Crystal, Symmetry, System, Functional, Remark, Result
rhodium silicide (RhSi), Pnma, "Nb diffusion via vacancies, Rh-site species + V_Rh pair, cell setting with b < a < c", optB86b-vdW on r2SCAN geometries, the same calculation in r2SCAN missed its lab check; may not be converged with the cell's size; an upper bound, Q at fixed vacancy concentration 2.36 eV
cubic In2O3, -, "F–vacancy complex (FO–VIn), In site with 6 O ligands, mean bond length 2.19 Å, net spin moment 1 μB when the charge is +1 and 0 μB when it is 0", r²SCAN, one charge is never the lowest (negative U), mass-weighted lattice relaxation ΔQ between the +1 and 0 charge states 3.34 amu^½ Å; largest atomic displacement between the +1 and 0 charge states 0.13 Å
indium gallium zinc oxide (InGaZnO4), -, "O recoil, layered Ga/Zn-ordered structure (b < a < c), 1 Ga + 3 In bonded neighbours, 182-atom box, T = 0 K, kick tilted about 3° from [100], 62° off the nearest bond direction, miss distance 0.9 Å to the In atom 3.9 Å ahead", r2SCAN molecular dynamics, "this method missed its lab check in oxides; may be off, as a trajectory didn't conserve energy well; may depend on the k-points and the cell's size; from the kinematics of one head-on collision with a free atom", minimum hydrogen ion kinetic energy to reach the recoil threshold for any stable defect 61.4 eV; minimum helium ion kinetic energy to reach the recoil threshold for any stable defect 21.4 eV; minimum boron ion kinetic energy to reach the recoil threshold for any stable defect 14.2 eV; minimum fluorine ion kinetic energy to reach the recoil threshold for any stable defect 13.8 eV; minimum argon ion kinetic energy to reach the recoil threshold for any stable defect 16.8 eV; minimum arsenic ion kinetic energy to reach the recoil threshold for any stable defect 23.6 eV
adsorbed AlH(CH3)2 → adsorbed Al(CH3)2 + adsorbed H on Al/Sc-terminated Al3Sc(111) bearing 2.5 Me-amd ligands per nm², -, "2.03 nm² cell, Me-amd: N,N'-dimethylacetamidinate", RPBE//rev-vdW-DF2, "the reactant is unbound in this method, so this means little", activation energy from the adsorbed reactant 0.06 eV
dissociation of adsorbed IrF6 into adsorbed IrF5 and F on CH3-precovered Al/Ir-terminated IrAl(110) (6.8 CH3/nm²), -, surface cell area 1.02 nm², r2SCAN+rVV10//rev-vdW-DF2, the same calculation in rev-vdW-DF2 missed its lab check on clean surfaces' barriers; the saddle has no imaginary mode on a rigid slab; it binds differently on the clean surface, "TS energy shift, covered minus clean surface, gas-referenced 0.27 eV"
surface reaction CH3CHCH2_ads → CH3CHCH_ads + H_ads on single-crystal Rh(100), -, -, rev-vdW-DF2, this method missed its lab check, "activation energy from the adsorbed reactant 0.35 eV; Ea,app (from the gas-phase reactant) -1.08 eV"
Ta2C, P-3m1, F trapped at a vacancy of Ta, r²SCAN, not checked against measurements, log₁₀(N_vac/N_host) for a trapped F fraction of 0.5 at T = 100 °C -39.5; log₁₀(N_vac/N_host) for a trapped F fraction of 0.5 at T = 400 °C -22.2; log₁₀(N_vac/N_host) for a trapped F fraction of 0.5 at T = 800 °C -14.2
alpha-Ge, -, "Ga-vacancy complex (GaGe–VGe), at the measured lattice, charge 0, spin 1/2, about Cs symmetry, nucleus: Ge with 4 Ge at 2.45 to 2.46 Å, 6.29 Å from the atom with the most spin, mean of 2 alike", PBEsol on HSE06 geometries, "sensitive to the k-mesh; rough, as it's sensitive to the k-mesh; the isotropic part lacks core polarization", ⁷³Ge Fermi contact hyperfine interaction -5.75 MHz; anisotropic ⁷³Ge hyperfine coupling constant b (A∥ = a + 2b) -0.76 MHz
"rearranged form of amorphous Al2O3 with F, then modified (O replaced by 2 F: 0.9 per nm²)", -, "recoil ejection of AlF2 from the surface, COM kick to AlF2 along the outward normal, 2 Al-O bonds to slab, group's Al at depth 1.32 Å from topmost atom, A_cell = 1.11 nm², T = 0 K", PBEsol on r2SCAN geometries, not checked against measurements; a learned potential made the glass, rigid separation energy of neutral AlF2 from the surface (no atoms relaxed) 7.31 eV
beta-N4Si3, -, "Si–Ti complex (SiN–TiSi), charge +3, spin 1, on the N site with 3 Si at a mean 1.74 Å, about Cs symmetry, nucleus: Si with 4 N at 1.70 to 1.76 Å, 2.8 Å from the atom with the most spin", r2SCAN on HSE06 geometries, -, Voronoi spin population of the atom 0.009 electrons
3C-GaP, -, "Zn–vacancy complex (ZnGa–VP), net charge 0 e", r²SCAN, the vacancy's electrons may be shared out unevenly, "average Bader charge of 2 Ga atoms 2.8 Å from the defect center 0.52 e; average Bader charge of 3 P atoms 2.9 Å from the defect center -0.81 e; Q_Ga (Bader, single atom at r = 3.3 Å from the defect centre) 0.70 e; average Bader charge of 2 P atoms 3.9 Å from the defect center -0.78 e; average Bader charge of 2 P atoms 4.0 Å from the defect center -0.79 e; average Bader charge of 2 P atoms 4.1 Å from the defect center -0.78 e"
Si-Si oxidation in Si(SiH3)3-SiH3 (Si cluster model) by aqueous H2O2 + NH3, -, "stepwise oxidation mechanism, with 3 additional explicit waters, etchant as a preformed complex at 1 M", ωB97M-V/SMD//B3LYP-D4, this method missed its lab check, gas-phase electronic energy component of the Gibbs free energy of activation at 25 °C 20.2 kJ/mol; continuum solvation contribution to the Gibbs energy of activation at 25 °C -7.9 kJ/mol; zero-point vibrational energy (ZPVE) contribution to the Gibbs energy of activation at 25 °C 6.8 kJ/mol; thermal correction to ΔH‡ at 25 °C (ZPE not included) 0.0 kJ/mol; -TΔS term in the Gibbs free energy barrier at 25 °C 57.1 kJ/mol
zincblende AsIn, F-43m, "Ni at the In position (NiIn), 1×10^20 uncharged defects per cm³, each with 3 unpaired electrons", r2SCAN + T-matrix and Boltzmann transport, this method missed its lab check; leaves out scattering by the defect's spin or reorientation; the change in the bonds probably reaches beyond the atoms calculated; the host's gap nearly or wholly closes in this functional, drop in κ_lat at room temperature 30 %; defect-induced thermal resistivity at room temperature 18 m K/kW
polar orthorhombic (Pca21) Hf0.5Zr0.5O2 with Ba on 3.12% of the cation sites and compensating vacancies on 1.56% of the O sites, -, "clamped to the polar phase's (001) plane at +3% biaxial strain, in its own lowest orientation, one quasi-random Zr16Hf15BaO63 cell", HSE06 on r2SCAN+rVV10 geometries, not checked against measurements, "offset of the highest occupied level from that of the polar Pca2_1 film, aligned at the anions -0.15 eV; CBM relative to the polar Pca21 film's CBM, anion-aligned 0.15 eV"
4H-CSi, -, "Au in an interstitial position (Au_i), 4H host, defect of charge +1 at the Si site having 4 C atoms between 1.89 and 1.90 Å away", r²SCAN, such values missed their lab check; the frozen core may make Si's shifts 10 to 20% too large, "mean initial-state Si 2p binding energy shift of 2 atoms at 4.7 Å from the defect centre, relative to the pristine crystal 0.97 eV"
nickel silicide (NiSi2), -, "non-close-packed step running along [11-2] on the (111) surface, CaF2-type, unreconstructed vicinal (597), 13.3 Å wide terraces terminated by a complete Si-Ni-Si trilayer, stoichiometric monolayer-high step, lowest-energy edge (PBEsol, midpoint of the chemical potential range), least coordinated atom Si (CN = 5)", LDA on rescaled PBEsol geometries, the same calculation in r2SCAN+rVV10 missed its lab check, step formation energy E_step per unit cell along the step 1163 meV; E_step per unit length 177.0 meV/Å
a shorted capacitor of wurtzite Al0.67Sc0.33N (0001) between Ru(0001) electrodes, -, "8 cation planes thick, ordered alloy with zigzag chains of the rarer cation, hcp Ru strained to fit the film, abrupt single-domain model, with 1/3 N added for each outermost cation at its top interface, polarized toward the top interface", LDA on r2SCAN+rVV10 geometries, not checked against measurements, out-of-plane electric field Ez inside the film (negative if antiparallel to P) 2.7 MV/cm
zincite (ZnO), -, "Tc on Zn's site, charge +1, spin 2, about Cs symmetry, nucleus: O with 3 Zn at 1.99 to 2.01 Å and 1 Tc at 2.10 Å, 2.1 Å from the atom with the most spin", r2SCAN on HSE06 geometries, -, electric quadrupole interaction constant eQV_zz/h of O-17 -0.53 MHz; Voronoi spin population of the atom 0.050 electrons
intermetallic Lu2Ni2In, Cmmm, "(100) surface on top, current in-plane and orthogonal to [001], single-crystal, purely diffuse surfaces, a the shorter of the a and b axes", r2SCAN + a Boltzmann size-effect model, not checked against measurements; its bulk resistivity comes from a calculation that missed its lab check, thin-film resistivity at 295 K and 5 nm thickness 55.5 micro-ohm cm; thin-film resistivity at 295 K and 10 nm thickness 45.7 micro-ohm cm; thin-film resistivity at 295 K and 20 nm thickness 40.0 micro-ohm cm
ZB AsGa, -, "Sn–vacancy complex (SnGa–VGa), μ_tot(q = 0) = 2 μB, μ_tot(q = -1) = 1 μB", HSE06, such values missed their lab check, emission bandwidth at 0 K for hole capture by a center of charge -1 0.08 eV
wurtzite AlN, P63mc, "interstitial O, net spin 0 μB at charge 0 and 1 μB at charge -1", DD-r2SCAN, one charge is never the lowest (negative U), (-/0) level relative to the valence band maximum 4.35 eV; (-/0) level's depth below the conduction band minimum 2.30 eV
a-SiO2 with free OH at 1.4 per nm², -, "reaction Si(Me2amd)2* + H(Me2amd)(g) → Si(Me2amd)3* + H* (on O) (Me2amd = N,N'-dimethylacetamidinate) at a top Si atom (originally bonded to 4 O), 1.45 nm² surface cell", RPBE//r2SCAN+rVV10, "not checked against measurements; a state may be metastable; another Si also takes a fifth neighbour, which the equation doesn't show; one patch of a glass that a learned potential made; the site is in a strained three-membered ring; the surface is metastable, as it has a lower form", energy change on ligand uptake 1.38 eV
"In-Ga-Zn oxide (amorphous, 4:1:1 metal atomic ratio)", -, "O atom (neighbours Ga at 1.82 Å (which has 4 O), In at 2.10 Å (4 O), In at 2.14 Å (5 O); 2.39 Å from the defect) at an O vacancy (charge 0; the missing O was bonded to 2 In and 1 Ga; nearest metals Ga at 1.6 Å, In at 1.8 Å, In at 2.5 Å, In at 3.3 Å and In at 3.5 Å)", LAK ΔSCF on r2SCAN geometries, not checked against measurements; a learned potential made the glass, oxygen 1s core-level binding energy minus its mean value in the film without defects 0.34 eV
Si(111) surface with all other surface sites capped by H, -, "reaction F* + H* → HF(g) (recombinative desorption) at two neighbouring top atoms (Ge-F and Ge-H), 1.15 nm² surface cell", transition-state theory on rev-vdW-DF2//r2SCAN+rVV10, "r2SCAN+rVV10 missed its lab check on barriers; a state with two lone dangling bonds may have a lower, spin-polarized form; the products lie above the transition state", common logarithm of the reaction rate constant over the barrier (s⁻¹) at T = 400 °C 1.5; common logarithm of the reaction rate constant over the barrier (s⁻¹) at T = 600 °C 4.2; common logarithm of the reaction rate constant over the barrier (s⁻¹) at T = 800 °C 5.8; common logarithm of the reaction rate constant over the barrier (s⁻¹) at T = 1000 °C 7.0
amorphous In-Ga oxide (In:Ga = 3:1), -, "O atom (bonded to 2 In and 2 Ga; 2.95 Å from the defect) at interstitial H (charge -1; as a hydroxyl; nearest metals Ga at 2.3 Å, Ga at 2.4 Å, In at 2.8 Å, In at 3.0 Å and In at 3.1 Å)", HSE06 on r2SCAN geometries, "such values missed their lab check; a learned potential made the glass; it may ionize in a larger cell; metals trap two of the electrons, and in HSE06 such forms are almost never as stable as charge +1; the sign means little, as η is near 1", nuclear quadrupole coupling constant C_Q of ¹⁷O 2.08 MHz
"splitting of surface-bound SiBr3CH3 into surface-bound SiBr3 and CH3 on the Si-terminated (210) face of HfSi (b shortest, a longest)", -, -, optB88-vdW//rev-vdW-DF2, "the same calculation in rev-vdW-DF2 missed its lab check; the path may rise further; only an estimate, as no saddle converged; further bonds break past the saddle", "activation energy from the adsorbed reactant 0.10 eV; Ea,app (from the gas-phase reactant) -0.88 eV"
O vacancy near the amorphous Y2O3/amorphous SiO2 interface, -, "interface 1, depth 3.7 Å into a-Y2O3, 3 yttrium neighbors", HISS, one site in one model; a lower structure may be missing; the same calculation in HSE06 missed its lab check, +2/+1 trap level above the valence band edge of amorphous Y2O3 4.21 eV
the reaction Ir(CH2CH)(C2H4)* → Ir(C2H4)* + CH2CH* on Ir(100), -, -, harmonic transition-state theory on rev-vdW-DF2, this method missed its lab check on barriers, log10 of the forward rate constant in s⁻¹ at 200 °C 10.2; log10 of the forward rate constant in s⁻¹ at 300 °C 10.6; log10 of the forward rate constant in s⁻¹ at 400 °C 10.9; log10 of the reverse reaction rate per site in s⁻¹ at unit coverages and 300 °C 8.1
indium interstitial near the heterointerface of an amorphous HfO2 film on amorphous In3GaZn2O8, -, "0.5 Å from interface 1 on the a-HfO2 side, q = +3: 5 O neighbours, q = +1: 5 O + 1 Zn neighbours", HSE06, one site in one model; a metastable level; includes a wider rearrangement of the stack; the defect moves or rebonds away from this site; not converged with the cell's size; this method missed its lab check, "+2/+1 trap level above the valence band edge of amorphous In3GaZn2O8 1.45 eV; Ec − E(+2/+1), amorphous In3GaZn2O8 0.82 eV; +2/+1 trap level above the valence band edge of amorphous HfO2 1.87 eV; Ec − E(+2/+1), amorphous HfO2 3.69 eV"
"vacancy-compensated Ga-doped Hf0.75Zr0.25O2 (monoclinic, P21/c) with 12.5% Ga on cation sites and 3.12% vacancies on O sites", -, "stress-free, Hf21Zr7Ga4O62 SQS supercell, one configuration", r²SCAN, not checked against measurements, energy above the polar orthorhombic phase (Pca2_1) -32.3 meV per formula unit
intermediate in the aqueous cleavage of the Si-O bond of Si(OH)3-OSi(CH3)3 (a cluster model of a silylated oxide or low-k film) by OH⁻, -, "3 further explicit waters, etchant at 1 mol/L, associative path; at this point: adduct", ωB97M-V/SMD//B3LYP-D4, -, Si-O WBO (bond to leaving group) 0.62; central Si atomic charge (IAO) 1.85 e; intrinsic atomic orbital (IAO) charge of the departing oxygen -1.00 e
reaction CuI* + H* → Cu* + HI* on Al-terminated θ-CuAl2(001) precovered with 19.2 H per nm², -, surface cell area 1.46 nm², optB88-vdW//rev-vdW-DF2, this method puts whole depositions too far uphill; the surface itself rearranges, reaction energy for separately adsorbed reactants and products 1.48 eV